3R-niobium diselenide was studied in vdW-DF-cx, where its monolayer ionization potential equals 5.63 eV, its vacuum-level shift from one side of a freestanding layer to the other equals 0.00 eV, its calculated band gap increase from bulk to freestanding monolayer equals 0.00 eV, its net magnetic moment per unit area of a freestanding monolayer equals 0 μB per nm² and its area-normalized exfoliation energy equals 27.7 meV/Å^2.

KRbCl (space group P4/nmm) was studied in r²SCAN+rVV10, where its monolayer ionization potential equals 2.29 eV, its vacuum-level shift from one side of a freestanding layer to the other equals 0.00 eV, its calculated band gap increase from bulk to freestanding monolayer equals 0.00 eV, its net magnetic moment per unit area of a freestanding monolayer equals 0 μB per nm² and its area-normalized exfoliation energy equals 15.1 meV/Å^2.

dibarium nitride (space group R-3m) was studied in vdW-DF3-opt2, where its monolayer ionization potential equals 3.09 eV, its vacuum-level shift from one side of a freestanding layer to the other equals 0.00 eV, its calculated band gap increase from bulk to freestanding monolayer equals 0.00 eV, its net magnetic moment per unit area of a freestanding monolayer equals 0 μB per nm² and its area-normalized exfoliation energy equals 41.6 meV/Å^2.

Th4Si3Cl2 (space group P-3m1) was studied in r²SCAN+rVV10, where its monolayer ionization potential equals 3.53 eV, its vacuum-level shift from one side of a freestanding layer to the other equals 0.00 eV, its calculated band gap increase from bulk to freestanding monolayer equals 0.00 eV and its net magnetic moment per unit area of a freestanding monolayer equals 0 μB per nm².

Within r²SCAN+rVV10, RbCsCl (space group P4/nmm) is found to have a monolayer ionization potential of 2.36 eV, a vacuum-level shift from one side of a freestanding layer to the other of 0.00 eV, a calculated band gap increase from bulk to freestanding monolayer of 0.00 eV, a net magnetic moment per unit area of a freestanding monolayer of 0 μB per nm² and an area-normalized exfoliation energy of 14.6 meV/Å^2.

Within r²SCAN+rVV10, 1T-cobalt ditelluride is found to have a monolayer ionization potential of 5.21 eV, a vacuum-level shift from one side of a freestanding layer to the other of 0.00 eV, a calculated band gap increase from bulk to freestanding monolayer of 0.00 eV, a net magnetic moment per unit area of a freestanding monolayer of 0 μB per nm² and an area-normalized exfoliation energy of 38.8 meV/Å^2.